DFT results

aqueous-phase ligand exchange between [Ge(OH)4] and C3H6O3 yielding [Ge(C3H4O3)(OH)2(H2O)] + H2O, ligand, in any protonation state: L-lactate
functional: r2SCAN-D4/SMD//B3LYP-D4 with no outer waters
remark: not checked against measurements, and ωB97M-V/SMD's mean absolute error on binding constants is 8.1 log units
common logarithm of the reaction equilibrium constant at 25 °C: -0.2

aqueous-phase ligand exchange between [Hf(OH)4(H2O)2] and C2H5NO2 yielding [Hf(C2H4NO2)(OH)3(H2O)2] + H2O, ligand, in any protonation state: acetohydroxamate
functional: ωB97M-V/C-PCM//B3LYP-D4 with no outer waters
remark: not checked against measurements, and ωB97M-V/SMD's mean absolute error on binding constants is 8.1 log units
common logarithm of the reaction equilibrium constant at 25 °C: 6.0

aqueous-phase ligand exchange between [NbOF(OH)2(H2O)2] and HF yielding [NbOF2(OH)(H2O)2] + H2O
functional: PBE0-D3(BJ)/SMD//B3LYP-D4 with no outer waters
remark: not checked against measurements, and ωB97M-V/SMD's mean absolute error on binding constants is 8.1 log units
common logarithm of the reaction equilibrium constant at 25 °C: 7.9

[MoCl(OH)3(H2O)2](aq) + H⁺(aq) + Cl⁻(aq) = [MoOCl2(H2O)3](aq) + H2O
functional: ωB97M-V/C-PCM//B3LYP-D4 with no outer waters and a literature proton hydration energy
remark: not checked against measurements, and ωB97M-V/SMD's mean absolute error on binding constants is 8.1 log units
common logarithm of the reaction equilibrium constant at 25 °C: 4.7

[SiF3(OH)(H2O)](aq) + HF ⇌ [SiF4(H2O)2](aq)
functional: LC-ωPBE-D3(BJ)/SMD//B3LYP-D4 with no outer waters
remark: not checked against measurements, and ωB97M-V/SMD's mean absolute error on binding constants is 8.1 log units
common logarithm of the reaction equilibrium constant at 25 °C: 4.7

the aqueous equilibrium [SbF2(OH)4]⁻ + HF ⇌ [SbF3(OH)3]⁻ + H2O
functional: ωB97M-V/SMD//B3LYP-D4 with 12 explicit outer waters plus a DLPNO-CCSD(T) correction found without them
remark: not checked against measurements, and ωB97M-V/SMD's mean absolute error on binding constants is 1.8 log units
common logarithm of the reaction equilibrium constant at 25 °C: 3.1

aqueous-phase ligand exchange between [TiO(C3H2O4)(H2O)3] and C3H4O4 yielding [Ti(C3H3O4)2(OH)2(H2O)] + H2O, ligand, in any protonation state: malonate
functional: PBE0-D3(BJ)/SMD//B3LYP-D4 with 12 explicit outer waters
remark: not checked against measurements, and ωB97M-V/SMD's mean absolute error on binding constants is 1.8 log units
common logarithm of the reaction equilibrium constant at 25 °C: 0.2

reaction [VOF3(OH)(H2O)]⁻ + HF ⇌ [VOF4(H2O)]⁻ + H2O in aqueous solution
functional: ωB97M-V/SMD//B3LYP-D4 with no outer waters
remark: not checked against measurements, and ωB97M-V/SMD's mean absolute error on binding constants is 8.1 log units
common logarithm of the reaction equilibrium constant at 25 °C: 7.0
standard reaction Gibbs energy at 25 °C: -40.1 kJ/mol

reaction [SbF(OH)5]⁻ + HF ⇌ [SbF2(OH)4]⁻ + H2O in aqueous solution
functional: ωB97M-V/SMD//B3LYP-D4 with no outer waters
remark: not checked against measurements, and ωB97M-V/SMD's mean absolute error on binding constants is 8.1 log units
common logarithm of the reaction equilibrium constant at 25 °C: 7.6
standard reaction Gibbs energy at 25 °C: -43.6 kJ/mol

aqueous-phase ligand substitution step [WOF5(OH)]²⁻ + HF ⇄ [WOF6]²⁻ + H2O
functional: r2SCAN-D4/SMD//B3LYP-D4 with no outer waters
remark: not checked against measurements, and ωB97M-V/SMD's mean absolute error on binding constants is 8.1 log units
common logarithm of the reaction equilibrium constant at 25 °C: 7.8

aqueous-phase ligand exchange between [MoOF4(H2O)] and HF yielding [MoOF4(HF)] + H2O
functional: DLPNO-CCSD(T)/CBS//B3LYP-D4 plus ωB97M-V/SMD solvation with no outer waters
remark: not checked against measurements, and ωB97M-V/SMD's mean absolute error on binding constants is 8.1 log units
common logarithm of the reaction equilibrium constant at 25 °C: -7.4

WO2(OH)2(H2O)2 + C2H2O4 = WO(C2O4)(OH)2(H2O) + 2 H2O (aqueous), ligand, in any protonation state: oxalate
functional: PBE0-D3(BJ)/SMD//B3LYP-D4 with 12 explicit outer waters
remark: not checked against measurements, and ωB97M-V/SMD's mean absolute error on binding constants is 1.8 log units; a species often fell apart among outer waters
common logarithm of the reaction equilibrium constant at 25 °C: 5.7

aqueous equilibrium [VO(OH)3] + H3PO4 + H2O ⇌ [VO2(H2PO4)(H2O)3], ligand, in any protonation state: phosphate
functional: ωB97M-V/SMD//B3LYP-D4 with 12 explicit outer waters
remark: not checked against measurements, and ωB97M-V/SMD's mean absolute error on binding constants is 1.8 log units
common logarithm of the reaction equilibrium constant at 25 °C: 0.7
standard reaction Gibbs energy at 25 °C: -3.8 kJ/mol

the aqueous equilibrium [Ge(HO2)(OH)5]²⁻ + H2O2 ⇌ [Ge(HO2)2(OH)4]²⁻ + H2O, ligand, in any protonation state: peroxide
functional: r2SCAN-D4/SMD//B3LYP-D4 with no outer waters
remark: not checked against measurements, and ωB97M-V/SMD's mean absolute error on binding constants is 8.1 log units
common logarithm of the reaction equilibrium constant at 25 °C: 4.4

aqueous-phase ligand exchange between [RuO(OH)4] and HF yielding [RuO2F(OH)(H2O)] + H2O
functional: r2SCAN-D4/SMD//B3LYP-D4 with no outer waters
remark: not checked against measurements, and ωB97M-V/SMD's mean absolute error on binding constants is 8.1 log units
common logarithm of the reaction equilibrium constant at 25 °C: -1.6

aqueous equilibrium [MoO3(OH)]⁻ + H3PO4 + H2O ⇌ [MoO2(HPO4)(OH)(H2O)2]⁻, ligand, in any protonation state: phosphate
functional: PBE0-D3(BJ)/SMD//B3LYP-D4 with no outer waters
remark: not checked against measurements, and ωB97M-V/SMD's mean absolute error on binding constants is 8.1 log units
common logarithm of the reaction equilibrium constant at 25 °C: -0.1

reaction [VO2(OH)2]⁻ + C2H4O2 ⇌ [VO2(C2H3O2)(OH)]⁻ + H2O in aqueous solution, ligand, in any protonation state: acetate
functional: LC-ωPBE-D3(BJ)/SMD//B3LYP-D4 with no outer waters
remark: not checked against measurements, and ωB97M-V/SMD's mean absolute error on binding constants is 8.1 log units
common logarithm of the reaction equilibrium constant at 25 °C: 0.2

reaction [B(OH)4]⁻ + H4SiO4 ⇌ [B(H3SiO4)(OH)3]⁻ + H2O in aqueous solution, ligand, in any protonation state: silicate
functional: ωB97M-V/SMD//B3LYP-D4 with no outer waters
remark: not checked against measurements, and ωB97M-V/SMD's mean absolute error on binding constants is 8.1 log units
common logarithm of the reaction equilibrium constant at 25 °C: 2.1
standard reaction Gibbs energy at 25 °C: -12.1 kJ/mol

aqueous-phase reaction [Zr(OH)2(H2O)6]²⁺ + C5H8O2 → [Zr(C5H7O2)(OH)(H2O)4]²⁺ + 3 H2O, ligand, in any protonation state: acetylacetonate
functional: r2SCAN-D4/SMD//B3LYP-D4 with 12 explicit outer waters
remark: not checked against measurements, and ωB97M-V/SMD's mean absolute error on binding constants is 1.8 log units
common logarithm of the reaction equilibrium constant at 25 °C: 8.6

the aqueous equilibrium [Ti(OH)4(H2O)2] + H3P2O7⁻ + H⁺ ⇌ [TiO(H2P2O7)(H2O)3] + 2 H2O, ligand, in any protonation state: pyrophosphate
functional: ωB97M-V/C-PCM//B3LYP-D4 with no outer waters and a literature proton hydration energy
remark: not checked against measurements, and ωB97M-V/SMD's mean absolute error on binding constants is 8.1 log units
common logarithm of the reaction equilibrium constant at 25 °C: 13.6

[VO2Cl(H2O)3](aq) + H⁺(aq) + Cl⁻(aq) = [VOCl2(OH)(H2O)2](aq) + H2O
functional: PBE0-D3(BJ)/SMD//B3LYP-D4 with 12 explicit outer waters
remark: not checked against measurements, and ωB97M-V/SMD's mean absolute error on binding constants is 1.8 log units; a species may have a lower form
common logarithm of the reaction equilibrium constant at 25 °C: -3.3

H⁺-consuming complexation of aqueous [TaO(OH)3(H2O)2] by HSO4⁻ yielding [Ta(SO4)(OH)3(H2O)2] and H2O, ligand, in any protonation state: sulfate
functional: PBE0-D3(BJ)/SMD//B3LYP-D4 with no outer waters and a literature proton hydration energy
remark: not checked against measurements, and ωB97M-V/SMD's mean absolute error on binding constants is 8.1 log units
common logarithm of the reaction equilibrium constant at 25 °C: 8.9

WO2(OH)2(H2O)2 + C2H4O3 = WO(C2H2O3)(OH)2(H2O) + 2 H2O (aqueous), ligand, in any protonation state: glycolate
functional: PBE0-D3(BJ)/SMD//B3LYP-D4 with 12 explicit outer waters
remark: not checked against measurements, and ωB97M-V/SMD's mean absolute error on binding constants is 1.8 log units
common logarithm of the reaction equilibrium constant at 25 °C: 7.8

the aqueous equilibrium [TeOF2(OH)3]⁻ + HF ⇌ [TeOF3(OH)2]⁻ + H2O
functional: ωB97M-V/C-PCM//B3LYP-D4 with no outer waters
remark: not checked against measurements, and ωB97M-V/SMD's mean absolute error on binding constants is 8.1 log units
common logarithm of the reaction equilibrium constant at 25 °C: 4.2